DFT results

bare TiN(100), reaction Mn(EtCp)2 → C14H17Mn* + H* (by C-H scission, on the surface's metal atoms; Mn(EtCp)2 = bis(ethylcyclopentadienyl)manganese), 1.16 nm² cell; r2SCAN+rVV10 (remark: crowded by its periodic images); Bader charge of the reacting Ti atom at the transition state: 1.94 e; Bader charge of the reacting C atom at the transition state: -0.38 e; Bader charge of the reacting H atom at the transition state: -0.16 e